Simulation summary

Task: estimate the HSE06 result for V3N [P6322].
Answer: lowest optical phonon at the zone centre (negative if imaginary) -85.68 cm⁻¹

Q: What does HSE06 give for Cs2KZrOH5 [I4mm]?
A: The density is 3.310 g/cm³, the mean distance to the nearest neighbour is 2.316 Å, the lattice constant a is 6.609 Å, the lattice constant c is 9.583 Å and the mean distance from the H site to its first shell of neighbours is 2.065 Å.

Task: estimate the SevenNet-0 (machine-learned potential) result for Sr2BiSbO6 [R-3].
Answer: volume 15.3 Å³ per atom

Q: What does PBEsol give for Co3Al2Ga [P-3m1]?
A: The volume is 11.3 Å³ per atom.

Q: What does r2SCAN give for MgBeSn2P2As2 [P1]?
A: The calculated band gap is 1.14 eV.

Task: estimate the PET-OMat-S (machine-learned potential) result for ordered CdGeAs0.5P1.5 [C2] (uniaxially strained by +2% along [100]).
Answer: energy relative to the unstrained cell 2.044 meV/atom and uniaxial stress, positive in tension 1.378 GPa

Q: What does r2SCAN give for AuCuIn4 [I422]?
A: The resistivity times mean free path, ρλ (along c) is 8.115 10⁻¹⁶ Ω m².

Q: What does PBEsol give for GaAlNP [P3m1] (uniaxially strained by +1.5% along [0001]) (remark: without LO-TO splitting)?
A: The highest zone-center phonon is 641 cm⁻¹.